{"compound": "Fe", "space_group": "Im-3m", "system": "(112)[11-1] shear loading, all other σij = 0", "method": "PBEsol", "strain perpendicular to the slip plane at a shear strain of 21% [%]": 1.8}